Simulation summary

B2GP-PLYP-D3(BJ)//ωB97X-D3(BJ) run on gas-phase dissociative electron attachment e⁻ + SeEtF → SeF + C2H5⁻ (remark: not checked against measurements) finished: minimum energy thermochemically required for the reaction at 0 K = 2.96 eV
r2SCAN-D4//ωB97X-D3(BJ) run on gas-phase dissociative electron attachment e⁻ + NHtBu → (CH3)2CNH + CH3⁻, parent molecule: tert-butylaminyl radical (remark: not checked against measurements) finished: minimum energy thermochemically required for the reaction at 0 K = 0.70 eV